With RPBE on rescaled r²SCAN geometries, we obtain for interstitial hydrogen (H_i) diffusion in diniobium nitride (Nb2N) (P-31m, trigonal) (remark: not checked against measurements; reaching this path from the most stable site may cost more) an energy barrier to diffusion parallel to the (001) plane uncorrected for zero-point vibrations of 0.51 eV and a ZPE-corrected (001) in-plane migration barrier (ZPE from r2SCAN) of 0.58 eV.

With r2SCAN, we obtain for interstitial hydrogen (H_i) diffusion in ditantalum nitride (Ta2N) (P-31m, trigonal) (remark: not checked against measurements; reaching this path from the most stable site may cost more) an energy barrier to diffusion parallel to the (001) plane uncorrected for zero-point vibrations of 0.45 eV and an energy barrier to diffusion parallel to the (001) plane including zero-point vibrational energy of 0.54 eV.

Calculations on F migration by the interstitial mechanism in TiAl3 (I4/mmm) with r2SCAN (remark: not checked against measurements) yield an energy barrier to diffusion parallel to the (001) plane uncorrected for zero-point vibrations of 0.17 eV and an energy barrier to diffusion parallel to the (001) plane including zero-point vibrational energy of 0.15 eV.

Calculations on interstitial hydrogen (H_i) diffusion in palladium silicide (Pd2Si) (P-62m, hexagonal) with r²SCAN+rVV10 on rescaled r²SCAN geometries (remark: not checked against measurements) yield an energy barrier to diffusion parallel to the (001) plane uncorrected for zero-point vibrations of 0.22 eV and a ZPE-corrected (001) in-plane migration barrier (ZPE from r2SCAN) of 0.14 eV.